[HSE06 hybrid DFT] spinel Ga₂ZnO₄ (Fd3̄m), uniaxially strained by -1% along [111]: theoretical min. direct gap = 4.587 eV
[HSE06 hybrid DFT] MgHg2Zn3Se6 (P3m1): theoretical min. direct gap = 1.154 eV